TiReTc [P-3m1] by r2SCAN meta-GGA -> ⟨σ_abs⟩/V over the 700–1350 nm band for a small sphere in H₂O 2.3 μm² per μm³, ⟨σ_abs⟩/V over the 400–700 nm band for a small sphere in H₂O 8.0 μm² per μm³
PdRhSi [F-43m, cubic], wavelength: 633, thickness: 10 by DFT (PBEsol) -> ⟨σ_abs⟩/V over the 700–1350 nm band for a small sphere in H₂O 6.3 μm² per μm³, average interband ε2 from 800 to 2500 nm 16.4